We ran r2SCAN+rVV10 on the band of the bend of OH bonded to Si (mixed with the Si-O stretch of OH bonded to Si; motion of the slab's own bonds; the higher in wavenumber of 2 such; one mode per cell) on dried amorphous SiO2 with strained, exposed Si sites and 1.4 free OH/nm² (cell covering 1.5 square nanometres) (remark: one small patch, and a learned potential made the glass) and found that its band composition (share of the assigned motion) is 64 %.